DFT results

ZrPd (space group P4/nmm) | GGA-PBEsol | mean atomic volume: 18.1 Å^3/atom
Ca2ScTaO6 (space group P21/c) | r²SCAN | D_calc: 5.48 g/cm^3 | energy above the convex hull of competing phases: -31 meV/atom | cohesive energy (E_coh): 6.82 eV per atom
Sn-doped Ag (dilute limit, −1.5 GPa, 110 °C) | VASP (PBE) (remark: positive pressure is hydrostatic tension) | solute-induced relaxation volume: 5.20 Å3 | pre-exponential frequency factor: 1.90 THz | activation energy Ea of the impurity diffusion coefficient: 1.41 eV | log10 of the impurity diffusion coefficient in cm² s⁻¹: -20.41
ZnAl2S4 (space group Fd-3m) | r2SCAN+rVV10 | D_calc: 3.30 g/cm^3 | energy above the convex hull of competing phases: -39 meV/atom | cohesive energy (E_coh): 4.29 eV per atom; vs experiment: density 3.3 g/cm³ (spinel, experimental density)
V2Si2O9 (space group C2/c) | r²SCAN | calculated energy gap: 2.30 eV
WS2 with 10^18.5 niobium dopant atoms per cubic centimetre, synthesized at 650 °C with the anion share set to 0.3 | VASP (PBEsol) | log₁₀ of the free-hole density nh in cm⁻³: 17.94 | acceptor binding energy: 0.110 eV | log10 of the solubility limit in cm⁻³: 20.22 | dopant supersaturation: -0.699 eV
LiY2Os (space group Fm-3m) | r2SCAN+rVV10 | magnetic moment per atom: 0.00 μB per atom
60 nm thick Ge layer doped with 1×10²⁰ cm⁻³ As on a substrate with 1×10¹⁶ cm⁻³ Ga after annealing for 0.06 s at 800 °C | VASP (LDA) | electrically active surface concentration: 5.68 10¹⁹ cm⁻³
LuPaO4 (space group P4/mmm) | r²SCAN | εs: 22.9
Pa2N2Te (space group P-3m1) | r2SCAN+rVV10 | formation energy: -1.82 eV per atom
BaHgO2 (space group R-3m) | HSE | calculated smallest direct band-gap energy Eg,dir: 4.01 eV
KLiZnO2 (space group C2/m) | HSE06+D3 | formation energy: -1.64 eV per atom
1 µm of Ga4AsP3, doped to 1e15 cm⁻³ | band-to-band tunnelling in the simulated diode, from HSE06-matched PBE bands (remark: an upper limit) | log10 of the tunneling current at the breakdown voltage: -20 A/cm²
inverse perovskite Ba3PbO (space group Pm-3m) | r2SCAN+rVV10 | magnetic moment per atom: 0.00 μB per atom
Sr2BiI2 (space group P-3m1) | rev-vdW-DF2 | mean atomic volume: 42.0 Å^3/atom
MgI (space group P-3m1) | rev-vdW-DF2 | formation energy: -0.65 eV per atom